DFT results

Au self-diffusion along the Σ11 (113)[1-10] symmetric tilt grain boundary in fcc Au / PBEsol (remark: the same calculation in r2SCAN missed its lab check; may depend on the cell's width) / Au self-interstitial migration energy along [1-10] 0.33 eV / Au self-interstitial migration energy along [33-2] 0.33 eV